| crystal | space group | method | result |
|---|---|---|---|
| Heusler Zn2AuCu | - | r²SCAN | imaginary dielectric function ε_2 (interband only) at 0.5 eV 58; imaginary dielectric function ε_2 (interband only) at 0.75 eV 12; imaginary dielectric function ε_2 (interband only) at 1 eV 4.7; imaginary dielectric function ε_2 (interband only) at 1.25 eV 2.4; imaginary dielectric function ε_2 (interband only) at 1.5 eV 1.4; imaginary dielectric function ε_2 (interband only) at 2 eV 0.75 |
| intermetallic Ti4NiRu | P4/mmm, No. 123 | r²SCAN | L* (CIELAB colour) 80; a* coordinate in CIELAB color space -2; b* coordinate in CIELAB colour space 2; chroma in the CIE L*a*b* colour space 3 |
| cesium potassium nickel iodide (CsKNiI4) | P21/m, No. 11 | r2SCAN+U+rVV10 | largest sphere-integrated spin magnetic moment 1.57 μB |
| Na2LiGaBr4 | Imma | r2SCAN+rVV10 | E_above_hull 87 meV atom⁻¹; cohesive energy of the solid 3.02 eV atom⁻¹; ρ_calc 3.56 g cm⁻³ |
| intermetallic MgCu2Zn3 | Cmcm, No. 63 | r²SCAN | ρλ along the worst axis 14.2 ×10⁻¹⁶ Ω m² |
| YIrO4 | P21/c | r²SCAN | E_f -2.1 eV atom⁻¹ |
| intermetallic BaIrBi3 | Pmn21, No. 31 | r2SCAN+rVV10 | 5p orbital population per Ba atom (occupied states) 6.0; occupied Ba 5p band center relative to the Fermi level -13.97 eV; 5d orbital population per Ir atom (occupied states) 8.3; occupied Ir 5d band center relative to the Fermi level -2.65 eV; 6s orbital population per Bi atom (occupied states) 1.8; occupied Bi 6s band center relative to the Fermi level -11.13 eV |
| rubidium potassium uranium telluride (Rb3KU2Te6) | C2/m, No. 12 | HSE06 | theoretical E_gap 1.6 eV |
| hafnium nickel silicide (Hf2NiSi2) | C2/m, No. 12 | r²SCAN | L* (CIELAB colour) 76; a* coordinate in CIELAB color space 0.00; b* coordinate in CIELAB colour space 6; chroma in the CIE L*a*b* colour space 6 |
| intermetallic Pd2Ag | C2/m, No. 12 | r²SCAN | spectral width of the indefinite-permittivity range 0.00 eV; average interband dielectric loss factor ε″ over the 800–2500 nm band 37 |
| Ru4Rh3Pt2 | C2/m | r²SCAN | shear modulus of elasticity 179 GPa; modulus of elasticity in tension 449 GPa; Poisson's ratio σ 0.25; ρ_calc 14.6 g cm⁻³; bulk modulus 302 GPa; elastic anisotropy (universal index) 0.25 |
| intermetallic ThSc4Mg3 | P4/mmm, No. 123 | r²SCAN | ⟨V_Bader⟩(Th) 42.0 Å^3; ⟨V_Bader⟩(Sc) 17.9 Å^3; ⟨V_Bader⟩(Mg) 27.5 Å^3 |
| C3H5CuN4S | P21/c, No. 14 | r2SCAN+rVV10 | ⟨V_Bader⟩(Cu) 13.7 Å^3; ⟨V_Bader⟩(C) 8.6 Å^3; ⟨V_Bader⟩(N) 11.6 Å^3; ⟨V_Bader⟩(H) 6.5 Å^3; ⟨V_Bader⟩(S) 23.0 Å^3 |
| manganese molybdenum oxide (MnMoO4) | Cmcm, No. 63 | r2SCAN+U | manganese electric field gradient (V_zz) -2.54 ×10²¹ V/m²; η of the EFG at Mn 0.80; size of the Mn NMR quadrupolar coupling C_Q 20.3 MHz; highest NQR transition frequency for Mn 5.54 MHz; molybdenum electric field gradient (V_zz) 3.25 ×10²¹ V/m²; η of the EFG at Mo 0.50 |
| barium manganese iridium phosphide (BaMnIrP2) | I-4m2, No. 119 | r²SCAN | shear modulus of elasticity 36.6 GPa; modulus of elasticity in tension 94.0 GPa; Poisson's ratio σ 0.28; ρ_calc 7.43 g cm⁻³; bulk modulus 72.6 GPa; elastic anisotropy (universal index) 0.52 |
| Mg3TeO6 | R3, No. 146 | HSE06 | theoretical smallest direct band-gap energy E_g,dir 5.15 eV; theoretical E_g^SOC 5.04 eV; theoretical minimum vertical band gap in the presence of SOC 5.14 eV |